At the HSE06 on r2SCAN geometries level, an O atom (bonded to 1 In and 2 Ga; 3.63 Å from the defect) at interstitial H (charge -1; as a hydroxyl; nearest metals Zn at 2.2 Å, In at 2.4 Å, In at 2.6 Å, In at 2.8 Å and Ga at 3.3 Å) in amorphous indium gallium zinc oxide with an atomic ratio of In:Ga:Zn = 2:3:1 (remark: such values missed their lab check; a learned potential made the glass; metals trap two of the electrons, and in HSE06 such forms are almost never as stable as charge +1) shows a ¹⁷O C_Q of 5.84 MHz.
According to r²SCAN, an O atom (bonded to 1 In and 2 Ga; 3.15 Å from the defect) at an O vacancy (charge +2; the missing O was bonded to 2 In and 1 Ga; nearest metals Ga at 1.9 Å, In at 2.5 Å, In at 2.8 Å, In at 3.2 Å and In at 3.6 Å) in amorphous indium-gallium oxide (2:1 In:Ga) (remark: such values missed their lab check; a learned potential made the glass; includes a lasting rearrangement of the glass) has a ¹⁷O C_Q of 5.81 MHz and a η (EFG) of 0.33.
According to LAK on r2SCAN geometries, an O atom (bonded to 2 Ga; to 3 Ga without the defect; 2.31 Å from the defect) at an O vacancy (charge +2; the missing O was bonded to 3 Ga; nearest metals Ga at 1.6 Å, Ga at 2.4 Å, Ga at 3.1 Å, In at 3.3 Å and Ga at 3.6 Å) in amorphous indium-gallium oxide (1:5 In:Ga) (remark: such values missed their lab check; a learned potential made the glass; includes a lasting rearrangement of the glass; the sign means little, as η is near 1) has a ¹⁷O C_Q of -5.21 MHz.
According to r²SCAN, an O atom (bonded to 1 In, 1 Ga and 1 Zn at 1.79 to 2.06 Å) in amorphous indium gallium zinc oxide with an atomic ratio of In:Ga:Zn = 3:2:1 (defect-free, melt-quenched sample 7) (remark: such values missed their lab check; a learned potential made the glass) has a ¹⁷O C_Q of 5.00 MHz and a η (EFG) of 0.76.
According to LAK on r2SCAN geometries, an O atom (bonded to 1 In and 3 Ga; 2.71 Å from the defect) at an O vacancy holding two H (charge 0; as two H on metals; the missing O was bonded to 2 Ga; nearest metals Ga at 1.7 Å, Ga at 1.9 Å, Ga at 2.6 Å, In at 3.4 Å and In at 3.5 Å) in amorphous indium-gallium oxide (1:2 In:Ga) (remark: such values missed their lab check; a learned potential made the glass; includes a lasting rearrangement of the glass) has a ¹⁷O C_Q of 2.19 MHz.
At the r²SCAN level, an O atom (bonded to 3 In and 1 Ga; 3.99 Å from the defect) at an O vacancy with one H 2.1 Å away (charge -1; as H on metal; the missing O was bonded to 3 In and 1 Zn; the metals nearest to the vacant site are In at 1.6 Å, In at 1.8 Å, Zn at 2.4 Å, In at 2.8 Å and In at 3.5 Å) in amorphous indium gallium zinc oxide with an atomic ratio of In:Ga:Zn = 10:1:1 (remark: such values missed their lab check; a learned potential made the glass; it may ionize in a larger cell; metals trap two of the electrons, and in HSE06 such forms are almost never as stable as charge +1) shows a ¹⁷O C_Q of -2.53 MHz and a η (EFG) of 0.74.
According to LAK on r2SCAN geometries, an O atom (bonded to 1 In and 2 Zn; 3.06 Å from the defect) at interstitial H (charge -1; as H on metal; nearest metals Ga at 1.6 Å, Zn at 1.8 Å, In at 2.5 Å, Zn at 2.7 Å and Ga at 3.1 Å) in amorphous In-Ga-Zn oxide (In:Ga:Zn = 4:1:1) (remark: such values missed their lab check; a learned potential made the glass; usually not the lowest form at this charge; includes a lasting rearrangement of the glass) has a ¹⁷O C_Q of 4.57 MHz.
According to HSE06 on r2SCAN geometries, an O atom (bonded to 2 In and 2 Zn; 3.00 Å from the defect) at interstitial H (charge -1; as H on metal; nearest metals Zn at 1.7 Å, Zn at 1.7 Å, Zn at 2.6 Å, Zn at 2.7 Å and Zn at 3.0 Å) in amorphous indium gallium zinc oxide with an atomic ratio of In:Ga:Zn = 2:1:3 (remark: such values missed their lab check; a learned potential made the glass; usually not the lowest form at this charge; includes a lasting rearrangement of the glass) has a ¹⁷O C_Q of 2.34 MHz.
At the HSE06 on r2SCAN geometries level, an O atom (bonded to 4 Zn; 3.72 Å from the defect) at an O vacancy holding one H (charge +1; as H on metal; the missing O was bonded to 2 Ga and 1 Zn; nearest metals Ga at 1.8 Å, Ga at 1.8 Å, Zn at 2.6 Å, Zn at 3.2 Å and Ga at 3.4 Å) in amorphous In-Ga-Zn oxide (In:Ga:Zn = 1:3:6) (remark: such values missed their lab check; a learned potential made the glass) shows a ¹⁷O C_Q of 1.31 MHz.
At the r²SCAN level, an O atom (bonded to 1 Ga and 2 Zn; to 2 Ga and 2 Zn without the defect; 1.96 Å from the defect) at an O vacancy (charge +2; the missing O was bonded to 4 Zn; nearest metals Zn at 1.8 Å, Zn at 2.1 Å, Zn at 2.4 Å, Zn at 2.5 Å and Ga at 3.0 Å) in amorphous gallium-zinc oxide (1:1 Ga:Zn) (remark: such values missed their lab check; a learned potential made the glass) shows a ¹⁷O C_Q of 4.50 MHz and a η (EFG) of 0.30.
According to r²SCAN, an O atom (bonded to 2 In and 2 Zn; 2.78 Å from the defect) at an O vacancy holding one H (charge +1; as H on metal; the missing O was bonded to 4 In and 1 Zn; nearest metals Zn at 2.1 Å, In at 2.3 Å, In at 2.3 Å, In at 2.5 Å and In at 2.7 Å) in amorphous indium-zinc oxide (2:1 In:Zn) (remark: such values missed their lab check; a learned potential made the glass) has a ¹⁷O C_Q of 2.22 MHz and a η (EFG) of 0.81.
At the r²SCAN level, an O atom (of a hydroxyl; neighbours Ga at 1.87 Å (which has 5 O), Ga at 1.98 Å (5 O); H at 0.980 Å; 0.98 Å from the defect) at interstitial H (charge +1; as a hydroxyl; nearest metals Ga at 2.4 Å, Zn at 2.5 Å, Ga at 2.6 Å, Ga at 3.0 Å and Ga at 3.1 Å) in amorphous gallium-zinc oxide (2:1 Ga:Zn) (remark: such values missed their lab check; a learned potential made the glass) shows a ¹⁷O C_Q of 7.24 MHz and a η (EFG) of 0.53.
According to HSE06 on r2SCAN geometries, an O atom (bonded to 2 Ga and 1 Zn; 2.87 Å from the defect) at an O vacancy holding two H (charge 0; as two H on metals; the missing O was bonded to 2 Ga and 2 Zn; nearest metals Zn at 1.9 Å, Ga at 2.0 Å, Ga at 2.1 Å, Zn at 2.4 Å and Zn at 3.4 Å) in amorphous indium gallium zinc oxide with an atomic ratio of In:Ga:Zn = 1:3:2 (remark: such values missed their lab check; a learned potential made the glass) has a ¹⁷O C_Q of 4.76 MHz.
At the r²SCAN level, an O atom (bonded to 1 In and 3 Ga at 1.84 to 2.50 Å) in amorphous indium gallium zinc oxide with an atomic ratio of In:Ga:Zn = 1:4:1 (defect-free, melt-quenched sample 5) (remark: such values missed their lab check; a learned potential made the glass) shows a ¹⁷O C_Q of 2.86 MHz and a η (EFG) of 0.47.
According to LAK on r2SCAN geometries, an O atom (bonded to 3 Ga; 2.98 Å from the defect) at interstitial H (charge +1; as a hydroxyl; nearest metals Ga at 2.5 Å, In at 2.6 Å, Ga at 2.6 Å, Ga at 2.7 Å and In at 2.8 Å) in amorphous indium-gallium oxide (1:1 In:Ga) (remark: such values missed their lab check; a learned potential made the glass; includes a lasting rearrangement of the glass) has a ¹⁷O C_Q of 5.01 MHz.
At the r²SCAN level, an O atom (bonded to 3 Zn; 3.39 Å from the defect) at interstitial H (charge +1; as a hydroxyl; nearest metals Zn at 2.3 Å, Zn at 2.3 Å, Zn at 2.4 Å, Zn at 2.6 Å and Zn at 2.9 Å) in amorphous gallium-zinc oxide (1:5 Ga:Zn) (remark: such values missed their lab check; a learned potential made the glass) shows a ¹⁷O C_Q of 2.95 MHz and a η (EFG) of 0.56.